According to r2SCAN, a Ga atom (neighbours O at 1.84, 1.90 and 1.94 Å; H at 1.56 Å; nearest metal Ga at 2.98 Å; 1.56 Å from the defect) at an O vacancy holding one H (charge +1; as H on metal; the missing O was bonded to 3 Ga; nearest metals Ga at 1.6 Å, Ga at 2.7 Å, Ga at 3.2 Å, Ga at 3.4 Å and Zn at 3.4 Å) in gallium zinc oxide (amorphous, 2 Ga per 1 Zn) (remark: such values missed their lab check; a learned potential made the glass; the sign means little, as η is near 1) has a ⁷¹Ga quadrupolar coupling constant C_Q of -28.1 MHz and a η (EFG) of 0.91.
At the r2SCAN with semicore states level, a Ga atom (bonded to 4 O at 1.81 to 1.86 Å) (the higher in coupling of 2 such) in gallium zinc oxide (amorphous, 5 Ga per 1 Zn) (defect-free, quenched sample 6) (remark: such values missed their lab check; a learned potential made the glass; the sign means little, as η is near 1) shows a ⁷¹Ga quadrupolar coupling constant C_Q of 16.1 MHz.
At the HSE06 on r2SCAN geometries level, a Ga atom (bonded to 4 O; 3.66 Å from the defect) at interstitial H (charge +1; as a hydroxyl; nearest metals Zn at 2.3 Å, Ga at 2.3 Å, Zn at 2.4 Å, Ga at 2.6 Å and Ga at 2.6 Å) in amorphous Ga-Zn oxide (Ga:Zn = 1:1) (remark: such values missed their lab check; a learned potential made the glass) shows a ⁷¹Ga quadrupolar coupling constant C_Q of -9.2 MHz.
According to r2SCAN with semicore states, a Ga atom (bonded to 5 O at 1.83 to 2.01 Å) in amorphous Ga2O3 (defect-free, quenched sample 5) (remark: such values missed their lab check; a learned potential made the glass) has a ⁷¹Ga quadrupolar coupling constant C_Q of -9.4 MHz.
According to r2SCAN, a Ga atom (bonded to 4 O; 2.36 Å from the defect) at interstitial H (charge -1; as a hydroxyl; nearest metals Zn at 2.4 Å, Ga at 2.4 Å, Ga at 2.4 Å, Ga at 2.5 Å and Ga at 2.7 Å) in In-Ga-Zn oxide (amorphous, 1:4:1 metal atomic ratio) (remark: such values missed their lab check; a learned potential made the glass; metals trap two of the electrons, and in HSE06 such forms are almost never as stable as charge +1; includes a lasting rearrangement of the glass) has a ⁷¹Ga quadrupolar coupling constant C_Q of -17.3 MHz and a η (EFG) of 0.89.
At the r2SCAN level, a Ga atom (bonded to 5 O; 2.70 Å from the defect) at interstitial H (charge +1; as a hydroxyl; nearest metals Ga at 2.3 Å, Ga at 2.5 Å, Ga at 2.5 Å, Ga at 2.7 Å and Ga at 3.2 Å) in indium gallium oxide (amorphous, 1 In per 5 Ga) (remark: such values missed their lab check; a learned potential made the glass) shows a ⁷¹Ga quadrupolar coupling constant C_Q of -14.1 MHz and a η (EFG) of 0.49.
According to LAK on r2SCAN geometries, a Ga atom (bonded to 5 O at 1.87 to 2.12 Å) in In-Ga-Zn oxide (amorphous, 2:3:1 metal atomic ratio) (defect-free, quenched sample 4) (remark: such values missed their lab check; a learned potential made the glass) has a ⁷¹Ga quadrupolar coupling constant C_Q of 12.5 MHz.
At the r2SCAN level, a Ga atom (bonded to 5 O; 2.33 Å from the defect) at an O vacancy with one H 4.3 Å away (charge +1; as H on metal; the missing O was bonded to 1 In and 2 Ga; the metals nearest to the vacant site are Ga at 1.9 Å, In at 2.0 Å, Ga at 2.3 Å, In at 2.9 Å and Ga at 3.5 Å) in indium gallium oxide (amorphous, 1 In per 2 Ga) (remark: such values missed their lab check; a learned potential made the glass) shows a ⁷¹Ga quadrupolar coupling constant C_Q of 9.9 MHz and a η (EFG) of 0.54.
At the LAK on r2SCAN geometries level, a Ga atom (bonded to 4 O; 3.71 Å from the defect) at interstitial H (charge -1; as H on metal; nearest metals Zn at 1.7 Å, Ga at 1.7 Å, Ga at 2.7 Å, Zn at 2.8 Å and Zn at 3.1 Å) in gallium zinc oxide (amorphous, 1 Ga per 2 Zn) (remark: such values missed their lab check; a learned potential made the glass; usually not the lowest form at this charge) shows a ⁷¹Ga quadrupolar coupling constant C_Q of 13.8 MHz.
According to LAK on r2SCAN geometries, a Ga atom (bonded to 4 O; 3.45 Å from the defect) at an O vacancy (charge +2; the missing O was bonded to 1 In and 2 Ga; nearest metals In at 2.4 Å, Ga at 2.9 Å, In at 3.3 Å, Ga at 3.4 Å and Ga at 3.5 Å) in amorphous In-Ga oxide (In:Ga = 1:1) (remark: such values missed their lab check; a learned potential made the glass; includes a lasting rearrangement of the glass) has a ⁷¹Ga quadrupolar coupling constant C_Q of 11.2 MHz.
At the HSE06 on r2SCAN geometries level, a Ga atom (bonded to 5 O; 3.29 Å from the defect) at an O vacancy (charge +2; the missing O was bonded to 2 In and 2 Ga; nearest metals In at 2.2 Å, Ga at 2.3 Å, Ga at 2.4 Å, In at 2.7 Å and Ga at 3.3 Å) in InGaZnO₄ in the amorphous phase (remark: such values missed their lab check; a learned potential made the glass) shows a ⁷¹Ga quadrupolar coupling constant C_Q of 15.7 MHz.
According to r2SCAN with semicore states, a Ga atom (bonded to 4 O at 1.81 to 1.86 Å) in amorphous In-Ga-Zn oxide (In:Ga:Zn = 1:1:2) (defect-free, quenched sample 7) (remark: such values missed their lab check; a learned potential made the glass) has a ⁷¹Ga quadrupolar coupling constant C_Q of 11.0 MHz.
At the LAK on r2SCAN geometries level, a Ga atom (bonded to 4 O; to 5 O without the defect; 2.57 Å from the defect) at an O vacancy (charge 0; the missing O was bonded to 1 In and 2 Ga; nearest metals In at 1.7 Å, Ga at 1.8 Å, Ga at 2.6 Å, Ga at 3.1 Å and In at 3.8 Å) in In-Ga-Zn oxide (amorphous, 3:2:1 metal atomic ratio) (remark: such values missed their lab check; a learned potential made the glass) shows a ⁷¹Ga quadrupolar coupling constant C_Q of 28.8 MHz.
At the r2SCAN with semicore states level, a Ga atom (bonded to 4 O at 1.80 to 1.88 Å) in In-Ga-Zn oxide (amorphous, 1:2:1 metal atomic ratio) (defect-free, quenched sample 8) (remark: such values missed their lab check; a learned potential made the glass; the sign means little, as η is near 1) shows a ⁷¹Ga quadrupolar coupling constant C_Q of -21.1 MHz.
At the LAK on r2SCAN geometries level, a Ga atom (with a share of the trapped electrons; neighbours O at 1.89, 1.93 and 1.94 Å; nearest metal Zn at 2.36 Å; 2.61 Å from the defect) at interstitial H (charge -1; as a hydroxyl; nearest metals Zn at 2.4 Å, Ga at 2.4 Å, Ga at 2.6 Å, Ga at 2.8 Å and Zn at 3.1 Å) in amorphous In-Ga-Zn oxide (In:Ga:Zn = 1:3:6) (remark: such values missed their lab check; a learned potential made the glass; metals trap two of the electrons, and in HSE06 such forms are almost never as stable as charge +1) shows a ⁷¹Ga quadrupolar coupling constant C_Q of -28.0 MHz and a η (EFG) of 0.17.